Simulation summary

compound & symmetry & system & method & remark & result \\
\hline
GdScS3 & Pnma & (100) surface, ending in 2 S over Gd & DFT-r2SCAN & - & γ$_{surf}$ 0.82 J/m^2 \\
Zr$_3$Sn$_2$Se$_8$ & C2/m & Sn$_\text{Se}$, 4i site at (0.11, 0, 0.4) & r2SCAN+rVV10 with HSE06 band edges & further charges may be stable & number of unpaired electrons (q = +4) 0.00; number of unpaired electrons (q = +3) 1; number of unpaired electrons (q = +1) 1; number of unpaired electrons (q = -2) 0.00 \\